formula & symmetry & system & method & result \\
\hline
Ti$_2$GeO$_6$ & C2/c, No. 15 & (110) surface plane, 7.7 Å thick layer & LDA & E$_{vac}$ − E$_{CBM}$ 4.77 eV \\
ZnN$_2$O$_6$ & Pa$\bar{3}$, No. 205 & neutral vacant Zn site, cell size N$_{atoms}$ = 36 & revTPSS & total magnetization of the cell 2 μB; largest on-site spin moment 0.106 μB \\